- amorphous oxide with a metal composition of In:Ga:Zn = 2:3:1, O atom (bonded to 1 In, 1 Ga and 1 Zn; 3.62 Å from the defect) at an O vacancy holding one H (charge -1; as H on metal; the missing O was bonded to 1 In, 2 Ga and 1 Zn; nearest metals Zn at 1.6 Å, Ga at 2.0 Å, Ga at 2.1 Å, In at 2.5 Å and Ga at 2.9 Å): r2SCAN (remark: not checked against measurements; a learned potential made the glass; it may ionize in a larger cell; metals trap two of the electrons, and in HSE06 such forms are almost never as stable as charge +1; without the cell's charged background, about 0.2 eV higher per unit of positive charge; with the core hole its sign may differ) initial-state O 1s binding-energy shift (relative to its element's mean in the defect-free film) 0.13 eV, initial-state O 1s binding-energy shift (relative to the same atom without the defect) 0.14 eV
- amorphous oxide with a metal composition of In:Ga:Zn = 1:1:2, O atom (bonded to 1 In and 3 Zn; 3.36 Å from the defect) at interstitial H (charge +1; as a hydroxyl; nearest metals Zn at 2.4 Å, Zn at 2.4 Å, Zn at 2.5 Å, In at 2.7 Å and Zn at 2.8 Å): r2SCAN (remark: not checked against measurements; a learned potential made the glass; includes a lasting rearrangement of the glass; without the cell's charged background, about 0.2 eV higher per unit of positive charge; with the core hole its sign may differ) initial-state O 1s binding-energy shift (relative to its element's mean in the defect-free film) -0.05 eV, initial-state O 1s binding-energy shift (relative to the same atom without the defect) -0.35 eV
- amorphous InGaZnO<sub>4</sub>, O atom (bonded to 2 In, 1 Ga and 1 Zn; 3.69 Å from the defect) at an O vacancy with one H 4.0 Å away (charge -1; as H on metal; the missing O was bonded to 1 In, 1 Ga and 1 Zn; the metals nearest to the vacant site are Ga at 1.4 Å, In at 1.7 Å, Zn at 2.2 Å, Zn at 3.3 Å and In at 3.5 Å): r2SCAN (remark: not checked against measurements; a learned potential made the glass; metals trap two of the electrons, and in HSE06 such forms are almost never as stable as charge +1; without the cell's charged background, about 0.2 eV higher per unit of positive charge; with the core hole its sign may differ) initial-state O 1s binding-energy shift (relative to its element's mean in the defect-free film) -0.20 eV, initial-state O 1s binding-energy shift (relative to the same atom without the defect) 0.08 eV
- indium zinc oxide (amorphous, 2 In per 1 Zn), O atom (bonded to 3 In and 1 Zn; 3.14 Å from the defect) at interstitial H (charge +1; as a hydroxyl; nearest metals In at 2.6 Å, In at 2.7 Å, In at 3.0 Å, In at 3.1 Å and In at 3.1 Å): r2SCAN (remark: not checked against measurements; a learned potential made the glass; includes a lasting rearrangement of the glass; without the cell's charged background, about 0.2 eV higher per unit of positive charge; with the core hole its sign may differ) initial-state O 1s binding-energy shift (relative to its element's mean in the defect-free film) -0.23 eV, initial-state O 1s binding-energy shift (relative to the same atom without the defect) 0.00 eV
- amorphous oxide with a metal composition of In:Ga:Zn = 5:1:6, O atom (bonded to 3 In and 2 Zn; to 3 In and 1 Zn without the defect; 2.42 Å from the defect) at an O vacancy with one H 2.7 Å away (charge -1; as H on metal; the missing O was bonded to 1 In and 3 Zn; the metals nearest to the vacant site are Zn at 1.6 Å, Zn at 1.8 Å, In at 2.0 Å, Zn at 2.2 Å and Zn at 3.1 Å): r2SCAN (remark: not checked against measurements; a learned potential made the glass; it may ionize in a larger cell; metals trap two of the electrons, and in HSE06 such forms are almost never as stable as charge +1; without the cell's charged background, about 0.2 eV higher per unit of positive charge; with the core hole its sign may differ) initial-state O 1s binding-energy shift (relative to its element's mean in the defect-free film) 0.05 eV, initial-state O 1s binding-energy shift (relative to the same atom without the defect) 0.19 eV
- amorphous oxide with a metal composition of In:Ga:Zn = 5:1:3, O atom (bonded to 2 In and 2 Zn; 3.98 Å from the defect) at interstitial H (charge -1; as a hydroxyl; nearest metals In at 2.5 Å, In at 2.5 Å, Zn at 2.5 Å, In at 2.6 Å and In at 2.7 Å): r2SCAN (remark: not checked against measurements; a learned potential made the glass; it may ionize in a larger cell; metals trap two of the electrons, and in HSE06 such forms are almost never as stable as charge +1; includes a lasting rearrangement of the glass; without the cell's charged background, about 0.2 eV higher per unit of positive charge; with the core hole its sign may differ) initial-state O 1s binding-energy shift (relative to its element's mean in the defect-free film) -0.07 eV, initial-state O 1s binding-energy shift (relative to the same atom without the defect) 0.02 eV
- amorphous oxide with a metal composition of In:Ga:Zn = 1:4:1, O atom (bonded to 1 In, 1 Ga and 1 Zn; 3.07 Å from the defect) at an O vacancy holding one H (charge +1; as H on metal; the missing O was bonded to 1 In, 1 Ga and 1 Zn; nearest metals Ga at 1.9 Å, In at 2.1 Å, Zn at 2.2 Å, Ga at 3.5 Å and Zn at 3.6 Å): r2SCAN (remark: not checked against measurements; a learned potential made the glass; without the cell's charged background, about 0.2 eV higher per unit of positive charge; with the core hole its sign may differ) initial-state O 1s binding-energy shift (relative to its element's mean in the defect-free film) 0.01 eV, initial-state O 1s binding-energy shift (relative to the same atom without the defect) 0.31 eV
- amorphous oxide with a metal composition of In:Ga:Zn = 4:1:1, O atom (bonded to 4 In; 2.68 Å from the defect) at an O vacancy (charge 0; the missing O was bonded to 4 In; nearest metals In at 2.0 Å, In at 2.1 Å, In at 2.5 Å, In at 2.7 Å and Ga at 3.4 Å): r2SCAN (remark: not checked against measurements; a learned potential made the glass; with the core hole its sign may differ) initial-state O 1s binding-energy shift (relative to its element's mean in the defect-free film) 0.24 eV, initial-state O 1s binding-energy shift (relative to the same atom without the defect) 0.31 eV
- amorphous In-Zn oxide (In:Zn = 1:2), O atom (bonded to 1 In and 4 Zn; 3.18 Å from the defect) at an O vacancy (charge +2; the missing O was bonded to 2 In and 2 Zn; nearest metals In at 2.2 Å, Zn at 2.2 Å, In at 2.3 Å, Zn at 2.8 Å and Zn at 3.4 Å): r2SCAN (remark: not checked against measurements; a learned potential made the glass; without the cell's charged background, about 0.2 eV higher per unit of positive charge; with the core hole its sign may differ) initial-state O 1s binding-energy shift (relative to its element's mean in the defect-free film) -0.11 eV, initial-state O 1s binding-energy shift (relative to the same atom without the defect) 0.00 eV
- indium zinc oxide (amorphous, 1 In per 3 Zn), O atom (bonded to 4 Zn; 3.55 Å from the defect) at an O vacancy (charge +2; the missing O was bonded to 1 In and 3 Zn; nearest metals Zn at 2.3 Å, Zn at 2.3 Å, Zn at 2.5 Å, In at 2.5 Å and Zn at 3.1 Å): r2SCAN (remark: not checked against measurements; a learned potential made the glass; includes a lasting rearrangement of the glass; without the cell's charged background, about 0.2 eV higher per unit of positive charge; with the core hole its sign may differ) initial-state O 1s binding-energy shift (relative to its element's mean in the defect-free film) 0.40 eV, initial-state O 1s binding-energy shift (relative to the same atom without the defect) 0.19 eV
- indium gallium oxide (amorphous, 1 In per 1 Ga), O atom (bonded to 3 Ga; to 1 In and 3 Ga without the defect; 3.03 Å from the defect) at an O vacancy holding one H (charge +1; as H on metal; the missing O was bonded to 3 In and 1 Ga; nearest metals In at 2.5 Å, In at 2.5 Å, In at 2.7 Å, Ga at 2.7 Å and In at 3.0 Å): r2SCAN (remark: not checked against measurements; a learned potential made the glass; includes a lasting rearrangement of the glass; without the cell's charged background, about 0.2 eV higher per unit of positive charge; with the core hole its sign may differ) initial-state O 1s binding-energy shift (relative to its element's mean in the defect-free film) 0.04 eV, initial-state O 1s binding-energy shift (relative to the same atom without the defect) -0.40 eV
- indium gallium oxide (amorphous, 2 In per 1 Ga), O atom (bonded to 4 In; 3.41 Å from the defect) at an O vacancy (charge 0; the missing O was bonded to 2 In and 1 Ga; nearest metals Ga at 1.6 Å, In at 1.9 Å, In at 2.6 Å, Ga at 3.1 Å and In at 3.6 Å): r2SCAN (remark: not checked against measurements; a learned potential made the glass; with the core hole its sign may differ) initial-state O 1s binding-energy shift (relative to its element's mean in the defect-free film) 0.07 eV, initial-state O 1s binding-energy shift (relative to the same atom without the defect) -0.14 eV
- indium gallium oxide (amorphous, 1 In per 5 Ga), O atom (bonded to 1 In and 2 Ga; 1.62 Å from the defect) at interstitial H (charge -1; as a hydroxyl; nearest metals Ga at 2.2 Å, Ga at 2.4 Å, In at 2.7 Å, In at 3.0 Å and Ga at 3.2 Å): r2SCAN (remark: not checked against measurements; a learned potential made the glass; metals trap two of the electrons, and in HSE06 such forms are almost never as stable as charge +1; includes a lasting rearrangement of the glass; without the cell's charged background, about 0.2 eV higher per unit of positive charge; with the core hole its sign may differ) initial-state O 1s binding-energy shift (relative to its element's mean in the defect-free film) -0.24 eV, initial-state O 1s binding-energy shift (relative to the same atom without the defect) -0.14 eV
- amorphous In-Zn oxide (In:Zn = 5:1), O atom (bonded to 1 In and 2 Zn; 2.88 Å from the defect) at interstitial H (charge -1; as H on metal; nearest metals Zn at 1.7 Å, In at 2.2 Å, In at 2.4 Å, Zn at 3.1 Å and In at 3.1 Å): r2SCAN (remark: not checked against measurements; a learned potential made the glass; usually not the lowest form at this charge; includes a lasting rearrangement of the glass; without the cell's charged background, about 0.2 eV higher per unit of positive charge; with the core hole its sign may differ) initial-state O 1s binding-energy shift (relative to its element's mean in the defect-free film) -0.47 eV, initial-state O 1s binding-energy shift (relative to the same atom without the defect) 0.07 eV
- gallium zinc oxide (amorphous, 1 Ga per 5 Zn), O atom (neighbours Zn at 1.95 Å (which has 4 O), Zn at 1.96 Å (4 O), Zn at 2.00 Å (4 O), Ga at 2.11 Å (5 O)), defect-free, quenched sample 3: r2SCAN (remark: not checked against measurements; a learned potential made the glass) initial-state O 1s binding-energy shift (relative to its element's mean in the defect-free film) 0.26 eV
- gallium zinc oxide (amorphous, 1 Ga per 1 Zn), O atom (bonded to 2 Ga and 2 Zn; 3.91 Å from the defect) at interstitial H (charge +1; as a hydroxyl; nearest metals Zn at 2.4 Å, Zn at 2.4 Å, Zn at 2.6 Å, Ga at 2.7 Å and Zn at 2.7 Å): r2SCAN (remark: not checked against measurements; a learned potential made the glass; includes a lasting rearrangement of the glass; without the cell's charged background, about 0.2 eV higher per unit of positive charge; with the core hole its sign may differ) initial-state O 1s binding-energy shift (relative to its element's mean in the defect-free film) 0.17 eV, initial-state O 1s binding-energy shift (relative to the same atom without the defect) -0.05 eV